First-principles data

Task: estimate the binary-encounter-Bethe (BEB) theory on G0W0 levels//ωB97X-D3(BJ) result for gaseous pyrrolidine (remark: not checked against measurements).
Answer: position of the maximum in the electron ionisation cross-section 74 eV

Task: estimate the r2SCAN-D4/SMD//B3LYP-D4 result for Si–O bond cleavage in Si(OH)2F-OSi(OH)3 (a cluster model of SiO2) by HF2⁻ in aqueous solution (1 explicit waters beyond the reactants, c(etchant) = 1 mol/L, associative) (remark: this method missed its lab check; the change with temperature is unreliable; with so few waters the barrier may be far off).
Answer: log10 k (Eyring, per bond, k in s⁻¹, 80 °C, 1 M etchant) 7.2

Q: What does RPBE on r2SCAN geometries give for bismuth diffusing by the vacancy mechanism in Al3Sc (scandium trialuminide) (Pm-3m) (Al sublattice, paired with V_Al, rich limits at the elemental references or the onset of spontaneous vacancy formation, other compounds not considered) (remark: the same calculation in r2SCAN missed its lab check; diffusion in real samples may be far faster)?
A: The Q with thermal equilibrium vacancies (Al-rich limit) is 1.89 eV and the Q with thermal equilibrium vacancies (Sc-rich limit) is 1.31 eV.

Q: What does DFT (PBEsol) give for the band of the antisymmetric C-H stretch of CH3 bonded to O (the higher in wavenumber of 2 such; 2 modes per cell) at the reacting site after the step Si-H* + Si(nPr)(OMe)3 → Si-Si(nPr)(OMe)2* + MeOH on dimerized Si(100) slab (2×1 reconstruction, one terminal H per dimer atom) (1.2 nm² supercell) (remark: not checked against measurements; the product may have lower forms)?
A: The per-cell infrared absorption intensity for light polarized normal to the surface is 1.6 km/mol.

Q: What does r2SCAN+rVV10 give for the reaction Si-O + HF → Si-F + H-O of one molecule with one Si-O bond in amorphous Y2Si2O7 network (attack at the Si of one SiO4 unit, 1.67 Å bond taken as typical, leaving O shared by 2 Si with a bridging angle of 123°) (remark: barely checked against measurements; a learned potential made the glass; other bonds change too; probably about 0.2 eV too low, to judge by coupled cluster on molecules; the search is unsure in glasses with a metal; the highest of 2 saddles; the H passes by way of another atom; a higher saddle may lie on the way)?
A: The reaction barrier measured from the free molecule and the empty glass is 1.42 eV and the energy barrier relative to the most stable pre-reaction complex at the bond is 2.46 eV.

Task: estimate the r2SCAN with semicore states result for an In atom (bonded to 6 O at 2.09 to 2.34 Å) in amorphous In-Ga oxide (In:Ga = 2:1) (defect-free, quenched sample 5) (remark: such values missed their lab check, which had only other elements; a learned potential made the glass; the sign means little, as η is near 1).
Answer: ¹¹⁵In quadrupolar coupling constant C_Q 178 MHz

Task: estimate the LC-ωPBE result for a Si dangling bond (backed by three Si, a centre of the Pb family) near the interface of SiO2/Si(110) (0.9 Å into the Si from interface 1, total charge 0, reaction: Si• + H2S → Si-SH + H) (remark: one path at one site in one model; the bonds that change differ from those named; the released atom ends up bonded, not free; the products have a lower arrangement; not checked against measurements).
Answer: EFS relative to neutral DB + H2S(g) 0.63 eV

Q: What does r2SCAN+rVV10 give for initially bare α-Al2O3(1-102), after adsorbing 8.2 HBr per nm² (1.22 nm² cell) (remark: a rebuilt layer, which a real surface needn't reach)?
A: The mean q_Bader(Al) before modification, lifted surface Al bonded to 2 added Br atoms is 2.58 e, the mean Bader charge on the modified surface, lifted Al bonded to 2 added Br is 2.51 e, the mean bond length before surface treatment for the retained back bonds to oxygen of a lifted surface aluminum atom binding 2 added Br is 1.800 Å and the average post-modification Al–O bond distance over the unbroken backbonds of lifted surface Al coordinated to 2 added Br is 1.752 Å.

Q: What does r2SCAN meta-GGA give for an excess carbon atom in a-W36Si14N50 (in one cell, at the most stable site, with nearby atoms Si 1.82, W 2.19, W 2.20, W 2.31, W 2.45, W 2.71 Å away, without zero-point energy) (remark: not checked against measurements; the glass itself settled at a site, which makes this unsure; a cell of the glass isn't fully settled; a learned potential made the glass)?
A: The heat of solution per atom at the most favorable site, relative to diamond is 0.03 eV.

Task: estimate the RPBE//rev-vdW-DF2 result for the dissociation of adsorbed (CH3)3CNH2 into adsorbed (CH3)3CNH and H on O-precovered Mo(110) (10.7 O atoms per nm²) (1.12 nm² surface supercell) (remark: the layer has a lower arrangement that the search missed; the barrier may be too high, as the path starts above the reactants' lowest state; the layer rearranges into a higher form than its reference, and a lower one may exist).
Answer: forward barrier Ea,fwd, referenced to the adsorbed reactant 1.62 eV and ΔEa,app (covered − clean), with gas-phase reference states 0.83 eV

Task: estimate the r2SCAN+rVV10 result for the band of the bend of OH bonded to Si (mixed with the Si-O stretch of OH bonded to Si; motion of the slab's own bonds; 3 modes per cell) at the reacting site after the step O-H* + HfBr4 → O-HfBr3* + HBr on hydroxylated (101) face of α-cristobalite SiO2 with 4.9 OH nm⁻² present as single silanols (1.6 nm² supercell) (remark: the product may have lower forms; less sure, as it couples to atoms that were held).
Answer: fraction of the band's vibrational character from the assigned motion 65 %

Q: What does r2SCAN+rVV10 give for OH/H2O-terminated GaN(0001) (3:1, one ligand on every top Ga) after HF adsorption at 7.6 nm⁻² (surface unit cell of 1.05 nm²) (remark: a rebuilt layer, which a real surface needn't reach; from a provisional projection; the polar slab has an unscreened field; the starting surface has a lower form)?
A: The H-N ICOHP (avg.), added H attached to 1 N is -9.10 eV and the ICOBI-derived mean bond order of H–N bonds formed by added H having 1 N in the first coordination shell is 0.83.

Q: What does PBEsol on HSE06 geometries give for aluminum-site palladium in wurtzite aluminum nitride (P63mc) (charge +2, spin 1/2, about Cs symmetry, nucleus: N with 3 Al at 1.96 Å and 1 Pd at 2.00 Å, 2.0 Å from the atom with the most spin)?
A: The isotropic ¹⁴N hfcc is 0.76 MHz, the axial part b of the ¹⁴N hyperfine interaction (A∥ = a_iso + 2b) is 2.00 MHz, the CQ(¹⁴N) is 4.62 MHz and the spin density integrated over the atom's Voronoi cell is 0.027 electrons.

Q: What does r2SCAN meta-GGA give for Ca at the coincidence interface of Cu(111) with β-Si3N4(0001) (substituting for Cu 0.3 Å from the interface plane, one solute atom per 0.50 nm², matched at 9:1 surface cells, rotated by 0°, Si3N4 strained by -0.3% and -0.3%) (remark: not checked against measurements; an idealized interface, with no sites tried inside the Si3N4)?
A: The energy of the segregated solute minus that of the solute on a substitutional site in bulk Cu is -2.33 eV.

Task: estimate the HSE06 on r2SCAN geometries result for an O atom (bonded to 2 In and 1 Zn; 3.56 Å from the defect) at interstitial H (charge -1; as a hydroxyl; nearest metals Zn at 2.2 Å, In at 2.4 Å, In at 2.5 Å, In at 2.7 Å and In at 3.1 Å) in amorphous indium-zinc oxide (5:1 In:Zn) (remark: such values missed their lab check; a learned potential made the glass; the structure isn't a minimum in HSE06; it may ionize in a larger cell; metals trap two of the electrons, and in HSE06 such forms are almost never as stable as charge +1; includes a lasting rearrangement of the glass).
Answer: ¹⁷O quadrupolar coupling constant C_Q 5.84 MHz

Task: estimate the r2SCAN meta-GGA result for an O atom (bonded to 1 In, 1 Ga and 1 Zn; 3.59 Å from the defect) at an O vacancy holding one H (charge -1; as H on metal; the missing O was bonded to 1 In, 1 Ga and 1 Zn; nearest metals Ga at 1.5 Å, In at 1.8 Å, Zn at 2.3 Å, In at 3.4 Å and Ga at 3.6 Å) in amorphous phase of In-Ga-Zn-O with 1:4:1 cation stoichiometry (remark: not checked against measurements; a learned potential made the glass; metals trap two of the electrons, and in HSE06 such forms are almost never as stable as charge +1; without the cell's charged background, about 0.2 eV higher per unit of positive charge; with the core hole its sign may differ).
Answer: initial-state contribution to the O 1s binding energy shift from the average over O atoms in the defect-free film -0.67 eV and initial-state O 1s core-level binding energy shift relative to the same atom in the defect-free structure -0.15 eV

Q: What does ωB97X-D3(BJ) give for the gas-phase reaction Hf(CH3O)(MeCp)2(CH3) + Si(O)(OSiH3)2 → Hf(OSi(OSiH3)2(cyclo[C(CH3)CHCHCHCH]))(CH3O)(MeCp)(CH3) (second reactant: a molecular model of a silanone, which is an Si=O; surface modeled: silica)?
A: The ΔrS(298 K, 1 bar) is -184.0 J/(mol K) and the ΔZPE_rxn is 1.4 kJ mol⁻¹.

Q: What does PBEsol on HSE06 geometries give for a complex of oxygen-site chlorine and oxygen-site nitrogen in β-gallium oxide (C2/m) (charge state +1, total spin 1/2, O sites with CN = 3 (avg. O–Ga 1.91 Å) and CN = 3 (avg. 1.87 Å), point group ≈ C1)?
A: The sum of Cl atomic spin populations is 0.01 electrons, the sum of Ga atomic spin populations is -0.01 electrons, the sum of N atomic spin populations is 0.80 electrons and the sum of O atomic spin populations is 0.20 electrons.

Task: estimate the r2SCAN+rVV10 result for the reaction Mg-O + HF → Mg-F + H-O of one molecule with one Mg-O bond in amorphous MgAl2O4 (at one 1.96 Å bond picked for a low transition state, with the attacked Mg bonded to 5 O, and the leaving O to 2 Al and 1 Mg at angles of 109° and 133° to the bond, with the molecule beside it, before it reacts) (remark: a learned potential made the glass; other bonds change too).
Answer: attacked-Mg Bader charge 1.69 e, AIM charge on the departing oxygen atom -1.65 e, QTAIM charge of the molecule's F atom -0.82 e and AIM charge on the hydrogen atom being transferred 0.71 e

Task: estimate the RPBE ΔSCF on r2SCAN+rVV10 geometries result for a C atom (bonded to 3 H and C; 2.8 Å above the adsorbate-free surface's top heavy atom; one of 2 alike) of intact adsorbed Mo(NtBu)2(NMe2)2 on Ru(0001) slab with an ordered (2×2) overlayer of O adatoms in threefold hcp positions (¼ monolayer) (coverage 0.57 × 10¹⁴ cm⁻²) (remark: not checked against measurements).
Answer: core-level C 1s binding-energy shift (relative to C bonded to 3 H and C in gaseous Mo(NtBu)2(NMe2)2, after adding the adsorbate-free surface's work function) -0.29 eV

Task: estimate the HSE06 hybrid DFT result for a complex of hafnium-site magnesium and hafnium-site tungsten in m-hafnium oxide (charge -2, spin 1, about C1 symmetry, nucleus: Mg with 6 O at 2.03 to 2.25 Å, part of the defect, 3.16 Å from the atom with the most spin) (remark: the isotropic part lacks core polarization).
Answer: isotropic part of the ²⁵Mg hyperfine tensor -0.93 MHz and b(²⁵Mg) = (A∥ − a)/2 -0.14 MHz

Task: estimate the DD-PBE0 on HSE06 geometries result for a complex of a silicon-on-nitrogen antisite defect and silicon-site titanium in β-silicon nitride (P63/m) (charge +2, spin 3/2, on the N site with 3 Si at a mean 1.74 Å, about Cs symmetry, nucleus: Si with 4 N at 1.73 to 1.75 Å, 4.14 Å from the atom with the most spin, mean of 2 alike) (remark: the ground state is unsure).
Answer: spin density integrated over the atom's Voronoi cell 0.007 electrons

Q: What does rev-vdW-DF2 give for H2O adsorbed on Al-terminated NiAl(100)?
A: The minimum adsorbate–surface O–Al distance is 1.99 Å and the O–H bond length in the adsorbate is 0.99 Å.

Task: estimate the r2SCAN meta-GGA result for a Ga atom (bonded to 4 O; 2.99 Å from the defect) at an O vacancy holding two H (charge +2; as one H on metal and a hydroxyl; the missing O was bonded to 2 Ga and 1 Zn; nearest metals Ga at 1.8 Å, Ga at 1.9 Å, Zn at 3.2 Å, Ga at 3.4 Å and Ga at 3.5 Å) in amorphous Ga-Zn oxide (Ga:Zn = 2:1) (remark: such values missed their lab check; a learned potential made the glass).
Answer: C_Q (e²qQ/h) of ⁷¹Ga -28.9 MHz and EFG asymmetry parameter η 0.68